Rb2O(111)/BaNiO3(10-10) was studied in r2SCAN+rVV10 with HSE06 band edges, where its band offset VBM(film) − VBM(substrate) equals 1.71 eV and its band offset CBM(film) − CBM(substrate) equals 1.26 eV. MgSe(100)/tetragonal BaTiO3(100), coincidence cell 3 was studied in r2SCAN+rVV10 with HSE06 band edges, where its band offset VBM(film) − VBM(substrate) equals 2.32 eV and its band offset CBM(film) − CBM(substrate) equals 1.57 eV. Within r2SCAN+rVV10 with HSE06 band edges, BaF2(111)/XeF3(10-1) is found to have a band offset VBM(film) − VBM(substrate) of -0.0902 eV and a band offset CBM(film) − CBM(substrate) of 4.51 eV. ZnSnF6(01-12)/monoclinic HfZrO4(10-2) [ferroelectric hafnia (210)] was studied in r2SCAN+rVV10 with HSE06 band edges, where its band offset VBM(film) − VBM(substrate) equals -2.41 eV and its band offset CBM(film) − CBM(substrate) equals -1.80 eV. Within r2SCAN+rVV10 with HSE06 band edges, ferroelectric orthorhombic HfO2(100)/BaSe(100) is found to have a band offset VBM(film) − VBM(substrate) of -2.58 eV and a band offset CBM(film) − CBM(substrate) of 0.796 eV. Within r2SCAN+rVV10 with HSE06 band edges, Pna21 ZnCl2(110) on Fd-3m Si(111), fit 4 is found to have a band offset VBM(film) − VBM(substrate) of -3.37 eV and a band offset CBM(film) − CBM(substrate) of 1.09 eV. PbO(100)/Rb2S(111) was studied in r2SCAN+rVV10 with HSE06 band edges, where its band offset VBM(film) − VBM(substrate) equals -1.35 eV and its band offset CBM(film) − CBM(substrate) equals -1.41 eV. Within r2SCAN+rVV10 with HSE06 band edges, MgH2(100)/Bi2Te3(0001) is found to have a band offset VBM(film) − VBM(substrate) of -1.60 eV and a band offset CBM(film) − CBM(substrate) of 3.02 eV. Cu2GeS3(010)/cubic ZnS(110) was studied in r2SCAN+rVV10 with HSE06 band edges, where its band offset VBM(film) − VBM(substrate) equals 1.49 eV and its band offset CBM(film) − CBM(substrate) equals -0.684 eV. SrMg2Bi2(0001)/CuAlS2(101) was studied in r2SCAN+rVV10 with HSE06 band edges, where its band offset VBM(film) − VBM(substrate) equals 1.52 eV and its band offset CBM(film) − CBM(substrate) equals -1.05 eV. Within r2SCAN+rVV10 with HSE06 band edges, I4/mmm XeF2(101) on Pn-3m Cu2O(110) is found to have a band offset VBM(film) − VBM(substrate) of -1.41 eV and a band offset CBM(film) − CBM(substrate) of 0.523 eV. I4/mcm AgAuF4(100) on Pa-3 SrN2O6(100), fit 2 was studied in r2SCAN+rVV10 with HSE06 band edges, where its band offset VBM(film) − VBM(substrate) equals 1.24 eV and its band offset CBM(film) − CBM(substrate) equals -2.24 eV.